DFT results

crystal  space group  case  functional  remark  computed largest Eg near the Fermi energy [eV]  computed HOMO-LUMO gap [eV]
Al2Ca2Se5  P-3m1  Zn_Al, substitution level 1/8  DD-r²SCANH  -  2.085  0.000
Li2MgI4  Cmmm  neutral Li vacancy, 42-atom cell  DFT-HSE06  doubtful: the run may have ended in a false, metastable or unconverged electronic or spin state  4.230  0.000